Calculated properties

Compound & Symmetry & Functional & Remark & Formation energy referenced to the P4mm phases of TiRu$_{2}$NiAl$_{2}$ and TiRu$_{2}$NiSi$_{2}$ [meV per atom] \\
\hline
tetragonal AlNi$_{2}$Ru$_{4}$Ti$_{2}$Si$_{3}$ & I4mm & DFT (LDA) & doubtful: it includes the strain energy of another functional's geometry & -31.10 \\